First-principles data

Within r2SCAN+rVV10, Rb2SnSbH (P2_1/m) is found to have a first moment of the normalized rubidium partial phonon density of states of 68 cm⁻¹, a first moment of the normalized tin partial phonon density of states of 97 cm⁻¹, a first moment of the normalized antimony partial phonon density of states of 90 cm⁻¹ and a first moment of the normalized hydrogen partial phonon density of states of 853 cm⁻¹.
Within r2SCAN, RbBe2PH2 (Cmcm) is found to have a first moment of the normalized rubidium partial phonon density of states of 71 cm⁻¹, a first moment of the normalized beryllium partial phonon density of states of 511 cm⁻¹, a first moment of the normalized phosphorus partial phonon density of states of 267 cm⁻¹ and a first moment of the normalized hydrogen partial phonon density of states of 1105 cm⁻¹.
Within r2SCAN, La2YInO6 (P21/c) is found to have a first moment of the normalized lanthanum partial phonon density of states of 127 cm⁻¹, a first moment of the normalized yttrium partial phonon density of states of 206 cm⁻¹, a first moment of the normalized indium partial phonon density of states of 177 cm⁻¹ and a first moment of the normalized oxygen partial phonon density of states of 359 cm⁻¹.
Within r2SCAN, CuSb3(PO4)6 (R3) is found to have a first moment of the normalized copper partial phonon density of states of 256 cm⁻¹, a first moment of the normalized antimony partial phonon density of states of 247 cm⁻¹, a first moment of the normalized phosphorus partial phonon density of states of 644 cm⁻¹ and a first moment of the normalized oxygen partial phonon density of states of 521 cm⁻¹.
Within r2SCAN, Mg3Ta6O11 (P-3m1) is found to have a first moment of the normalized magnesium partial phonon density of states of 338 cm⁻¹, a first moment of the normalized tantalum partial phonon density of states of 188 cm⁻¹ and a first moment of the normalized oxygen partial phonon density of states of 454 cm⁻¹.
Within r2SCAN+rVV10, K2MgSn2S6 (C2/m) is found to have a first moment of the normalized potassium partial phonon density of states of 118 cm⁻¹, a first moment of the normalized magnesium partial phonon density of states of 223 cm⁻¹, a first moment of the normalized tin partial phonon density of states of 139 cm⁻¹ and a first moment of the normalized sulfur partial phonon density of states of 235 cm⁻¹.
Within r2SCAN, NiCu2Zn (P4/mmm) is found to have a first moment of the normalized nickel partial phonon density of states of 185 cm⁻¹, a first moment of the normalized copper partial phonon density of states of 176 cm⁻¹ and a first moment of the normalized zinc partial phonon density of states of 175 cm⁻¹.
BaGdCl5 (C2/c) was studied in r2SCAN+rVV10, where its first moment of the normalized barium partial phonon density of states equals 79 cm⁻¹, its first moment of the normalized gadolinium partial phonon density of states equals 107 cm⁻¹ and its first moment of the normalized chlorine partial phonon density of states equals 168 cm⁻¹.